First-principles data

| Compound | Space group | Case | Theory | Remark | net spin moment [μB/atom] | observed |
|---|---|---|---|---|---|---|
| MgCu2O3 | Pmmn | - | PBEsol | - | 0.0 | - |
| CoNi2Sn2S2 | C2/m | - | PBE | - | 0.1 | - |
| CoRu | P4/mmm | - | PBE | doubtful | 0.2 | - |
| Mn-Au-Al compound MnAu2Al | Fm-3m | - | LDA (VWN) | - | 1.0 | saturation moment per atom 1.05 μB (L2_1) |
| nickel | - | (001) face, 6.9 Å film | PBEsol | - | 0.7 | - |
| Pd-Co compound PdCo2 | P63/mmc | (10-10) face, 14.5 Å film | PBEsol | - | 1.4 | - |
| Cr2Ti2HfZrN6 | C2 | - | r2SCAN | - | 0.4 | - |
| cubic spinel CuRh2O4 | - | - | PW91 | - | 0.0 | - |
| CoAg | - | (11-20) film, about 8 Å thick | PBE | - | 0.8 | - |
| L10 FeNi | - | (110) face, 3.5 Å film | PBEsol | - | 1.8 | - |
| hexagonal MnCoGe | P63/mmc | (11-20) face, 6.1 Å film | PBEsol | - | 1.3 | - |
| cobaltous chloride | P-3m1 | - | LDA (VWN)+U | - | 1.0 | - |